{"compound": "Cr2S2Se", "system": "sheet", "method": "SevenNet-l3i5 (machine-learned potential)", "remark": "doubtful: it includes the strain energy of another functional's geometry", "enthalpy of formation [eV/atom]": -0.3}
{"compound": "Be₂YNbSi₂", "space_group": "P-3m1", "method": "PET-OMAD-S (machine-learned potential)", "volume per atom [A^3/atom]": 15}
{"compound": "LiGaSeS", "space_group": "P2/c", "system": "2/2 superlattice", "method": "DFT-PBEsol", "directional harmonic mean hole mass ⟨1/mh*⟩⁻¹ [mₑ]": 0.542}
{"compound": "NiSO", "system": "nanosheet, bilayer, 180° twist, O on top of S", "method": "rev-vdW-DF2", "computed E_gap [eV]": 0.0}